crystal & system & theory & remark & quadrupole coupling C_Q of ¹⁷O [MHz] \\
\hline
amorphous InGaZnO4 of low density (4.75 g/cm³) & O atom (bonded to 2 In, 1 Ga and 1 Zn; 3.13 Å from the defect) at an O vacancy (charge +2; the missing O was bonded to 2 In and 1 Zn; nearest metals In at 2.2 Å, Zn at 2.3 Å, In at 2.4 Å, Ga at 3.2 Å and In at 3.5 Å) & HSE06 on r2SCAN geometries & such values missed their lab check; a learned potential made the glass; includes a lasting rearrangement of the glass & 3.40 \\